Within r²SCAN on HSE06 geometries, the Ca–Fe complex (Ca_Ga–Fe_Ga) in beta-Ga2O3 (charge +1, spin 3/2, on the Ga site with 6 O at a mean 2.00 Å and the Ga site with 6 O at a mean 2.00 Å, about C1 symmetry, nucleus: O with 1 Fe at 1.91 Å, 2 Ga at 1.91 to 2.08 Å and 1 Ca at 2.35 Å, 1.91 Å from the atom with the most spin) (remark: the ground state is unsure; in a test radical the isotropic part was over 25% off the all-electron value) is found to have a ¹⁷O isotropic hyperfine coupling constant of -4.60 MHz and an electron–nuclear dipolar coupling constant T for ¹⁷O (A∥ = A_iso + 2T) of 3.66 MHz.
The Hf–N complex (Hf_Al–N_O) in α-Al2O3 in R-3c (charge -1, spin 1/2, about C1 symmetry, nucleus: O with 3 Al at 1.81 to 2.05 Å and 1 Hf at 2.21 Å, 2.21 Å from the atom with the most spin) was studied in r²SCAN on HSE06 geometries (remark: in a test radical the isotropic part was over 25% off the all-electron value), where its ¹⁷O isotropic hyperfine coupling constant equals -19.2 MHz and its electron–nuclear dipolar coupling constant T for ¹⁷O (A∥ = A_iso + 2T) equals -3.69 MHz.
Within DD-PBE0 on HSE06 geometries, the B–Li complex (B_Si–Li_i) in alpha-quartz SiO2 in P3_221 (charge -1, spin 1/2, about C1 symmetry, nucleus: O with 2 Si at 1.60 to 1.75 Å and 1 Li at 2.09 Å, 1.75 Å from the atom with the most spin) (remark: this charge is never the stable one) is found to have a ¹⁷O isotropic hyperfine coupling constant of -205 MHz, an electron–nuclear dipolar coupling constant T for ¹⁷O (A∥ = A_iso + 2T) of -14.8 MHz, a ¹⁷O CQ of -4.76 MHz and a spin density integrated over the atom's Voronoi cell of 0.115 electrons.
Within hybrid DFT (HSE06), the Ta–Zr complex (Ta_Hf–Zr_Hf) in polar orthorhombic HfO2 in Pca2_1 (charge 0, spin 1/2, about C1 symmetry, nucleus: O with 1 Ta at 2.02 Å, 1 Zr at 2.14 Å and 1 Hf at 2.15 Å, 2.02 Å from the atom with the most spin) (remark: the electron may be partly the host's own) is found to have a ¹⁷O isotropic hyperfine coupling constant of 3.76 MHz, an electron–nuclear dipolar coupling constant T for ¹⁷O (A∥ = A_iso + 2T) of -2.85 MHz, a ¹⁷O CQ of 2.48 MHz, a η_EFG of 0.31, a spin density integrated over the atom's Voronoi cell of 0.036 electrons and a s-orbital spin population in the atom's PAW sphere of -0.001 electrons.
Within r²SCAN on HSE06 geometries, the Cl–F complex (Cl_O–F_O) in monoclinic ZrO2 in P2_1/c (charge -1, spin 1/2, on the O site with 3 Zr at a mean 2.09 Å and the O site with 3 Zr at a mean 2.09 Å, about C1 symmetry, nucleus: O with 4 Zr at 2.10 to 2.29 Å, 2.1 Å from the atom with the most spin) (remark: this charge is never the stable one; in a test radical the isotropic part was over 25% off the all-electron value) is found to have a ¹⁷O isotropic hyperfine coupling constant of -3.74 MHz and an electron–nuclear dipolar coupling constant T for ¹⁷O (A∥ = A_iso + 2T) of -6.20 MHz.
An Y-for-Zr substitution (Y_Zr) in HfZrO4 in Pc (polar orthorhombic phase, Hf and Zr in alternate (001) planes, charge +1, spin 1, about C1 symmetry, nucleus: O with 2 Hf at 2.08 to 2.13 Å, 1 Zr at 2.20 Å and 1 Y at 3.04 Å, 4.61 Å from the atom with the most spin) was studied in PBEsol on HSE06 geometries (remark: a lower, rearranged state exists), where its ¹⁷O isotropic hyperfine coupling constant equals -2.81 MHz, its electron–nuclear dipolar coupling constant T for ¹⁷O (A∥ = A_iso + 2T) equals -5.79 MHz, its ¹⁷O CQ equals 0.74 MHz and its spin density integrated over the atom's Voronoi cell equals 0.074 electrons.
Co on Ti's site in anatase TiO2 in I41/amd (charge 0, spin 1/2, about C2v symmetry, nucleus: O with 1 Co at 1.88 Å and 2 Ti at 1.94 to 2.00 Å, 1.88 Å from the atom with the most spin, mean of 2 alike) was studied in hybrid DFT (HSE06) (remark: a lower, rearranged state exists), where its ¹⁷O isotropic hyperfine coupling constant equals -6.81 MHz, its electron–nuclear dipolar coupling constant T for ¹⁷O (A∥ = A_iso + 2T) equals -6.50 MHz, its ¹⁷O CQ equals -5.99 MHz, its η_EFG equals 0.38, its spin density integrated over the atom's Voronoi cell equals 0.009 electrons and its s-orbital spin population in the atom's PAW sphere equals 0.001 electrons.
An Ir-for-Ti substitution (Ir_Ti) in tetragonal SrTiO3 in I4/mcm (charge +2, spin 3/2, about C1 symmetry, nucleus: O with 1 Ir at 1.89 Å, 1 Ti at 2.12 Å and 2 Sr at 2.67 to 2.77 Å, 1.89 Å from the atom with the most spin, mean of 2 alike) was studied in hybrid DFT (HSE06) (remark: some of the distortion may be the host's own), where its ¹⁷O isotropic hyperfine coupling constant equals -5.51 MHz, its electron–nuclear dipolar coupling constant T for ¹⁷O (A∥ = A_iso + 2T) equals 6.40 MHz, its ¹⁷O CQ equals -5.24 MHz, its η_EFG equals 0.02, its spin density integrated over the atom's Voronoi cell equals 0.223 electrons and its s-orbital spin population in the atom's PAW sphere equals 0.003 electrons.